Computed values

## Cu6FeGeS8 (F-43m)
DFT (r2SCAN) results
4p-projected electron count per Ge site in the occupied bands: 2.1
3p-projected electron count per S site in the occupied bands: 4.8
band center ε_3p − E_F of occupied S states: -3.81 eV

## La3YP4 (P2/c)
r2SCAN+rVV10 results
5d-projected electron count per La site in the occupied bands: 1.9
4f-projected electron count per La site in the occupied bands: 0.2
band center ε_4f − E_F of occupied La states: -1.22 eV
4d-projected electron count per Y site in the occupied bands: 1.8
3p-projected electron count per P site in the occupied bands: 4.0
band center ε_3p − E_F of occupied P states: -1.63 eV

## Cu3Cr4Te8 (Imm2)
DFT (r2SCAN) results
5p-projected electron count per Te site in the occupied bands: 4.5
band center ε_5p − E_F of occupied Te states: -3.03 eV

## Ca2TaN3 (Cmc21)
DFT (r2SCAN) results
5d-projected electron count per Ta site in the occupied bands: 2.9
occupied Ta 5d band center relative to the valence band maximum: -2.61 eV
2p-projected electron count per N site in the occupied bands: 4.5
occupied N 2p band center relative to the valence band maximum: -1.58 eV

## ScHf2Zn (I4/mmm)
DFT (r2SCAN) results
3d-projected electron count per Sc site in the occupied bands: 1.9
band center ε_3d − E_F of occupied Sc states: -1.44 eV
5d-projected electron count per Hf site in the occupied bands: 3.2
band center ε_5d − E_F of occupied Hf states: -1.40 eV
3d-projected electron count per Zn site in the occupied bands: 9.9
band center ε_3d − E_F of occupied Zn states: -7.27 eV

## Mn2TaTe3 (P2_1/m)
r2SCAN+rVV10 results
5p-projected electron count per Te site in the occupied bands: 4.4
band center ε_5p − E_F of occupied Te states: -3.55 eV

## FrKS (P4/nmm)
r2SCAN+rVV10 results
3p-projected electron count per K site in the occupied bands: 6.0
occupied K 3p band center relative to the valence band maximum: -13.30 eV
3p-projected electron count per S site in the occupied bands: 5.4
occupied S 3p band center relative to the valence band maximum: -0.38 eV

## Zr6FeCo5 (Cmmm)
DFT (r2SCAN) results
4d-projected electron count per Zr site in the occupied bands: 3.2
band center ε_4d − E_F of occupied Zr states: -2.36 eV
3d-projected electron count per Fe site in the occupied bands: 6.9
band center ε_3d − E_F of occupied Fe states: -1.67 eV
3d-projected electron count per Co site in the occupied bands: 7.8
band center ε_3d − E_F of occupied Co states: -2.40 eV

## La2Ag4ZnAl3 (P-4m2)
DFT (r2SCAN) results
3d-projected electron count per Zn site in the occupied bands: 10
band center ε_3d − E_F of occupied Zn states: -7.36 eV
3p-projected electron count per Al site in the occupied bands: 2.5
band center ε_3p − E_F of occupied Al states: -2.19 eV

## Cs5Au4Br (Immm)
DFT (r2SCAN) results
5p-projected electron count per Cs site in the occupied bands: 6.0
occupied Cs 5p band center relative to the valence band maximum: -7.70 eV
5d-projected electron count per Au site in the occupied bands: 10
occupied Au 5d band center relative to the valence band maximum: -1.31 eV
4p-projected electron count per Br site in the occupied bands: 5.8
occupied Br 4p band center relative to the valence band maximum: -1.62 eV

## CsGaHP3O10 (C2)
DFT (r2SCAN) results
5p-projected electron count per Cs site in the occupied bands: 6.0
occupied Cs 5p band center relative to the valence band maximum: -5.35 eV
4s-projected electron count per Ga site in the occupied bands: 0.5
occupied Ga 4s band center relative to the valence band maximum: -7.56 eV
4p-projected electron count per Ga site in the occupied bands: 0.8
occupied Ga 4p band center relative to the valence band maximum: -5.34 eV

## ordered Zr0.5Ti0.5Sb0.5As0.5 (P-3m1)
DFT (r2SCAN) results
4d-projected electron count per Zr site in the occupied bands: 3.2
band center ε_4d − E_F of occupied Zr states: -2.78 eV
3d-projected electron count per Ti site in the occupied bands: 3.0
band center ε_3d − E_F of occupied Ti states: -2.12 eV
5s-projected electron count per Sb site in the occupied bands: 1.6
band center ε_5s − E_F of occupied Sb states: -9.78 eV